DFT results

r2SCAN run on CaPbMg14Te16 (P-4m2) finished: bulk modulus B_0 = 36 GPa
r²SCAN+rVV10 run on Hg2CdS3 (Cc) finished: net magnetization = 0.00 μB/atom
r2SCAN run on SrLa3AlN3 (I4mm) (remark: the magnetic order is undecided) finished: net magnetization = 0.07 μB/atom
HSE06 run on MgIn2HfSe4 (P2/m) finished: theoretical bandgap = 0.23 eV
r²SCAN+rVV10 run on PbGeO4 (I4_1/a) finished: net magnetization = 0.00 μB/atom
r²SCAN+rVV10 run on ZrSe3 (P2_1/m) finished: ΔH_f = -1.24 eV per atom
r²SCAN+rVV10 run on NaSiO(OH)3 (P6_3) finished: net magnetization = 0.00 μB/atom
r2SCAN run on LiCuAl2S4 (Cmc2_1) finished: net magnetization = 0.00 μB/atom
r2SCAN run on LiCuP2N4 (I-4) finished: theoretical bandgap = 2.08 eV
r2SCAN run on BiCoTeO6 (P-31c) finished: bulk modulus B_0 = 160 GPa
r2SCAN run on PdHfTi2S6 (R-3), (0001) surface finished: work function = 5.03 eV
a calculation of effective masses (r²SCAN on HSE06's structure, without spin-orbit coupling) run on ZnBeGe2N4 (Pmn2_1) finished: average effective mass of holes = 1.14 m₀, smallest principal effective mass of holes = 0.50 m₀, effective hole mass m_h* along the direction of largest mass = 3.50 m₀, m*_DOS,h = 1.68 m₀, splitting between the top two valence bands at the VBM = 0.17 eV, minimum splitting between the top two valence bands near the VBM = 0.09 eV
r²SCAN+rVV10 run on CuSn2Sb3 (Cc) finished: net magnetization = 0.00 μB/atom
r²SCAN+rVV10 run on RhAs (Pnma), (210) slab finished: γ_surf = 1.20 J/m^2
r2SCAN run on Cd14O(BO3)8 (P1) finished: volume per atom = 12.4 Å^3/atom
r2SCAN run on Ta4CN3 (P6_3/mmc) finished: ΔH_f = -1.11 eV per atom